Calculations on the gas-phase protolysis ZnCl2 + HN(CH3)2 → Zn(N(CH3)2)Cl + HCl with ωB97X-D3(BJ) yield a ΔrS(298 K, 1 bar) of -1.2 J/(mol K) and a zero-point energy correction to the reaction enthalpy of -14.8 kJ/mol.
With r2SCAN ΔSCF on r2SCAN+rVV10 geometries, we obtain for an N atom (bonded to 2 C and Zr, and to Al of the surface; one of 3 alike) of intact adsorbed Zr(NMe2)4 on bare α-Al2O3(0001) (coverage 0.73 per nm²) (remark: its lab check passed, but had no case like this) an EB(N 1s) (adsorbate-free surface E_vac = 0, calibrated to one experimental line) of 403.64 eV.
With r2SCAN + a Boltzmann size-effect model, we obtain for orthorhombic nickel monosilicide (Pnma) (monocrystalline, zero surface specularity, mean over crystallographic orientations) (remark: not checked against measurements; its bulk resistivity comes from a calculation that missed its lab check) a 295 K resistivity of a 5 nm-thick film of 21.1 micro-ohm cm, a 295 K resistivity of a 10 nm-thick film of 15.4 micro-ohm cm, a 295 K resistivity of a 20 nm-thick film of 12.2 micro-ohm cm and a 295 K resistivity of a 50 nm-thick film of 10.3 micro-ohm cm.
With DFT-r2SCAN, we obtain for C-vacancy-assisted migration of C-site As in C (carbon) (Fd-3m) (path: the lowest for long-range travel, charge -1) (remark: depends on the cell's size; a rival form or path lies close; it may have changed its form; this method missed its lab check) a lowest migration barrier over all orientations under -2% biaxial strain in the (001) plane of 8.206 eV.
With r2SCAN+rVV10, we obtain for the etch step (*Ge)2(*GeH)GeH + H2O(g) → (*Ge)2GeH(OH) + *GeH2 (H2O breaking the Ge-Ge dimer bond) on Ge(100)-(2×1), with one H on each dimer atom (1.28 nm² cell) an equilibrium length of the product's new Ge-O bond of 1.81 Å and an equilibrium length of the product's new Ge-H bond of 1.53 Å.
Calculations on the reaction La-O + H2O → La-OH + H-O of one molecule with one La-O bond in vitreous LaAlO3 (at one 2.48 Å bond picked as typical, with the attacked La bonded to 8 O, and the leaving O to 4 La at angles of 94°, 98° and 147° to the bond, before the molecule comes) with r2SCAN+rVV10 (remark: a learned potential made the glass) yield a q_Bader(attacked La) of 2.15 e and a Bader effective charge of the departing O atom of -1.36 e.
Calculations on the reaction of adsorbed AlI with adsorbed H to give adsorbed Al and adsorbed HI on the Al/Co-terminated (110) surface of CoAl with r2SCAN+rVV10//rev-vdW-DF2 (remark: the same calculation in rev-vdW-DF2 missed its lab check; no saddle, and the path may rise further; the slab's lower magnetic state isn't used; the top lies below the separated reactants or products) yield a barrier along the proposed path, relative to the separately adsorbed reactants of 2.00 eV.
Calculations on the gas-phase dissociative electron attachment e⁻ + ZnCl(hfac) → Zn(hfac) + Cl⁻ (hfac: hexafluoroacetylacetonato) with r2SCAN-D4//ωB97X-D3(BJ) (remark: not checked against measurements) yield a thermodynamic energy threshold E_thr at 0 K of 0.84 eV.
With ωB97M-V//ωB97X-D3(BJ), we obtain for gaseous RuCp2 (name: bis(cyclopentadienyl)ruthenium) a Ru 4d contribution to the orbital from which the electron is removed in vertical ionisation of 85 %, a C 2p contribution to the orbital from which the electron is removed in vertical ionisation of 14 % and a root-mean-square (RMS) radius of the orbital from which the electron is removed in vertical ionization of 1.3 Å.
With DD-r2SCAN, we obtain for Pt on a lattice site complexed with Ga on a lattice site in diamond cubic silicon (Fd-3m) (N↑ − N↓ equivalent to 0 μB at q = +1 and 1 μB at q = 0) (remark: such barriers missed their lab check, and real ones can be far lower) a Marcus barrier for conduction-band electron capture by the +1 charge state of 0.69 eV and a ΔEb for h⁺ capture (Marcus), initial charge state 0 of 0.16 eV.
Calculations on a short-circuited Ru(0001)/Hf0.5Zr0.5O2(111)/Ru(0001) capacitor with a polar Pca2_1 film (single-domain ordered-alloy slab with 6 cation planes, hexagonal close-packed ruthenium strained to match it, abrupt contacts, P = 0 for cubic fluorite, nitrogen excess of 1/2 per outermost cation at the top contact, P directed away from it) with PBEsol with a finer k-mesh on r2SCAN+rVV10 geometries (remark: the same calculation in HSE06 missed its lab check) yield an electron Schottky barrier height with polarization pointing away from the interface of 1.83 eV, a Φn (P pointing toward the interface) of 1.75 eV, a hole Schottky barrier height with polarization pointing away from the interface of 2.18 eV and a depth of the valence-band maximum below the electrode Fermi level (P toward the interface) of 2.26 eV.
With DFT-HSE06, we obtain for O-site N complexed with O-site C in monoclinic hafnium oxide (P21/c) (charge 0, spin 1/2, on the O site with 4 Hf at a mean 2.20 Å and the O site with 3 Hf at a mean 2.08 Å, about C1 symmetry, nucleus: Hf with 6 O at 2.07 to 2.19 Å and 1 N at 2.35 Å, 2.99 Å from the atom with the most spin) (remark: this charge is never the stable one; the isotropic part lacks core polarization) a smallest-magnitude principal value of the ¹⁷⁷Hf hyperfine tensor of 33.2 MHz, a ¹⁷⁷Hf principal hyperfine coupling constant (middle by magnitude) of 33.7 MHz and a hafnium-177 hyperfine interaction tensor eigenvalue farthest from zero of 43.7 MHz.